Simulation summary

Calculations on monoclinic Na5SbO5(010) [C2/c] with DFT (r2SCAN) yield an ionization potential (IP) of 4.22 eV.